| Compound | Functional | Shortest nearest-neighbour distance across the interface [angstrom] | Interfacial dipole [eV] |
|---|---|---|---|
| I4/mmm TiAl3(001) on Pnma InSbS3(001), fit 2 | r2SCAN+rVV10 | 2.20 | -0.172 |
| cubic PdSb2 (111)/rhombohedral B6O (0001) | r2SCAN+rVV10 | 2.19 | -0.379 |
| hexagonal Pd2Si (10-10)/tetragonal InGaSb2 (100) [zincblende (110)] | r2SCAN+rVV10 | 2.61 | 0.687 |
| tetragonal Ba2OTe (001)/SiO2 (001) (P41212) | r2SCAN+rVV10 | 2.51 | -2.86 |
| tetragonal TaO2 (101)/hexagonal CuAlO2 (11-20), lattice match 2 | r2SCAN+rVV10 | 1.81 | 0.895 |
| cubic Al (100)/cubic NaI (100) | r2SCAN+rVV10 | 3.54 | 0.269 |
| P212121 BeO2H2(011) on Fd-3m Si(100) | r2SCAN+rVV10 | 1.74 | -1.51 |
| orthorhombic V3B4 (001)/orthorhombic YCuS2 (100) | r2SCAN+rVV10 | 2.22 | -0.485 |
| Fm-3m Co(111) on P63/mmc SrIn2P2(0001) | r2SCAN+rVV10 | 2.75 | 0.713 |
| rhombohedral Sb (0001)/orthorhombic GeS (100) | r2SCAN+rVV10 | 3.37 | -0.0545 |
| hexagonal Co (0001)/rhombohedral SmSI (0001) | r2SCAN+rVV10 | 2.60 | 1.13 |
| Fm-3m NbN(100) on I4mm BaSrTi2O6(100) [perovskite (110)] | r2SCAN+rVV10 | 1.98 | -0.641 |
| tetragonal TiAl (001)/orthorhombic GeS (100) | r2SCAN+rVV10 | 2.32 | 0.196 |
| cubic Ag (111)/trigonal HfS2 (0001) | r2SCAN+rVV10 | 2.70 | -0.483 |
| tetragonal ZrSiSe (001)/orthorhombic Sr2GeSe4 (010), lattice match 2 | r2SCAN+rVV10 | 3.21 | 0.367 |
| cubic ScPt3 (100)/rhombohedral RbDyS2 (10-11) | r2SCAN+rVV10 | 2.33 | 2.46 |